{"compound": "Y2RhCuAl4", "space_group": "Amm2", "method": "DFT-r2SCAN", "unscreened plasma energy of free electrons [eV]": 3.61, "least unscreened plasma energy over polarisations [eV]": 2.54, "lowest plasmon [eV]": 14.74, "plasmonic quality −ε1/ε2 at 633 nm": 0.05, "sunlight absorbed by an opaque piece [%]": 43, "daylight through a 10 nm film [%]": 24}
{"compound": "Ca2PtAu2", "space_group": "C2/m", "method": "DFT-r2SCAN", "unscreened plasma energy of free electrons [eV]": 3.72, "least unscreened plasma energy over polarisations [eV]": 3.17, "lowest plasmon [eV]": 8.27, "sunlight absorbed by an opaque piece [%]": 48, "daylight through a 10 nm film [%]": 33, "width of hyperbolic range [eV]": 0.00}
{"compound": "Ag4SbS4", "space_group": "Cmcm", "method": "DFT-r2SCAN", "unscreened plasma energy of free electrons [eV]": 2.54, "least unscreened plasma energy over polarisations [eV]": 0.34, "lowest plasmon [eV]": 14.06, "sunlight absorbed by an opaque piece [%]": 69, "daylight through a 10 nm film [%]": 64, "width of hyperbolic range [eV]": 0.63}
{"compound": "Sr2AgZn4In3", "space_group": "P-4m2", "method": "DFT-r2SCAN", "unscreened plasma energy of free electrons [eV]": 5.11, "least unscreened plasma energy over polarisations [eV]": 4.57, "lowest plasmon [eV]": 10.88, "plasmonic quality −ε1/ε2 at 633 nm": 0.39, "sunlight absorbed by an opaque piece [%]": 34, "daylight through a 10 nm film [%]": 26}
{"compound": "Y4SiCBi", "space_group": "Cmcm", "method": "DFT-r2SCAN", "unscreened plasma energy of free electrons [eV]": 2.43, "least unscreened plasma energy over polarisations [eV]": 2.37, "lowest plasmon [eV]": 14.18, "sunlight absorbed by an opaque piece [%]": 58, "daylight through a 10 nm film [%]": 33, "width of hyperbolic range [eV]": 0.00}
{"compound": "SrPd5In7", "space_group": "Imm2", "method": "DFT-r2SCAN", "unscreened plasma energy of free electrons [eV]": 3.74, "least unscreened plasma energy over polarisations [eV]": 3.29, "lowest plasmon [eV]": 11.67, "plasmonic quality −ε1/ε2 at 633 nm": 0.59, "sunlight absorbed by an opaque piece [%]": 34, "daylight through a 10 nm film [%]": 30}
{"compound": "Ti3Cu", "space_group": "P4/mmm", "method": "DFT-r2SCAN", "unscreened plasma energy of free electrons [eV]": 3.04, "least unscreened plasma energy over polarisations [eV]": 2.77, "lowest plasmon [eV]": 16.48, "plasmonic quality −ε1/ε2 at 633 nm": 0.56, "sunlight absorbed by an opaque piece [%]": 38, "daylight through a 10 nm film [%]": 28}
{"compound": "La3Rh4As4", "space_group": "Immm", "method": "DFT-r2SCAN", "unscreened plasma energy of free electrons [eV]": 2.27, "least unscreened plasma energy over polarisations [eV]": 2.18, "lowest plasmon [eV]": 14.39, "sunlight absorbed by an opaque piece [%]": 52, "daylight through a 10 nm film [%]": 27, "width of hyperbolic range [eV]": 0.00}